| compound | space group | case | theory | off-centre shift of carbon relative to the lattice site [angstrom] |
|---|---|---|---|---|
| indium phosphide (InP) | - | point defect C(In), charge +1 | r2SCAN | 0.00 |
| gallium antimonide (GaSb) | - | point defect C(Sb), charge -1 | r2SCAN | 0.00 |
| zinc-blende AlAs | F-43m | C on Al's site, charge -1 | r2SCAN | 0.00 |